non-crystalline SiO2 carrying 4.1 OH per nm² of surface, C atom (in a molecule with no bond to the surface; bonded to 3 H and C; one of 6 alike) of intact adsorbed SiH2(NHtBu)2, coverage 0.69 per nm² by r²SCAN+rVV10 (remark: one small patch, and a learned potential made the glass; the surface is metastable, as it has a lower form) → bonded C–H distance 1.09 Å, bond distance R(C–C) 1.53 Å, z − z(top heavy atom of the adsorbate-free surface) 2.0 Å